With rev-vdW-DF2, we obtain for MoO₂F/Mo(111) a zero-point energy change on adsorption of 0.03 eV, a net Bader charge on the adsorbate of -1.90 e, a work function change on adsorption (one adsorbate per 1.2 nm²) of 0.35 eV and a highest harmonic wavenumber of the adsorbate of 549 cm-1. Calculations on SiH₃Br on the Si-terminated (021) facet of TiSi₂ in the C49 structure (axis convention a < c < b) with rev-vdW-DF2 (remark: some starts fell apart, so it may be short-lived) yield a zero-point energy change on adsorption of 0.01 eV, a net Bader charge on the adsorbate of -0.14 e, a work function change on adsorption (one adsorbate per 1.36 nm²) of 0.00 eV and a highest harmonic wavenumber of the adsorbate of 2175 cm-1. With rev-vdW-DF2, we obtain for Ru(tmm)(CO)3 adsorbed on Ru(10-15) (tmm: trimethylenemethane) a zero-point energy change on adsorption of -0.11 eV, a net Bader charge on the adsorbate of -1.20 e, a work function change on adsorption (one adsorbate per 1.69 nm²) of 0.08 eV and a highest harmonic wavenumber of the adsorbate of 3102 cm-1. Calculations on MoCl₅ adsorbate on the silicon-terminated (112) face of tetragonal-phase MoSi₂ with rev-vdW-DF2 (remark: some starts fell apart, so it may be short-lived) yield a zero-point energy change on adsorption of 0.02 eV, a net Bader charge on the adsorbate of -2.03 e, a work function change on adsorption (one adsorbate per 1.24 nm²) of 0.68 eV and a highest harmonic wavenumber of the adsorbate of 314 cm-1. Calculations on HCHO/NiSi(111) with mixed Ni/Si termination with rev-vdW-DF2 yield a zero-point energy change on adsorption of 0.11 eV, a net Bader charge on the adsorbate of -1.35 e, a work function change on adsorption (one adsorbate per 1.16 nm²) of -0.12 eV and a highest harmonic wavenumber of the adsorbate of 2976 cm-1.